Simulation summary

MoO2 in R3m was studied in r2SCAN+D3(BJ), where its computed energy gap equals 0.70 eV. tetragonal FrRbK2OI2 in I4mm, #107 was studied in DSH, where its computed energy gap equals 4.27 eV. monoclinic Ti4PAsBiSb in P2/m, #10 was studied in r2SCAN meta-GGA, where its average volume per atom equals 19.2 Å^3/atom. orthorhombic AlBNP in Pmc2_1, #26 was studied in DFT-LDA, where its average volume per atom equals 11.3 Å^3/atom.